DFT results

Formula; Symmetry; System; Method; Theoretical band gap [eV]
NbTaGe₂Si₄; Pmmm; at 2.5 GPa; LDA; 0.0
MgPbO3; R-3; at 5 GPa; PW91; 1.2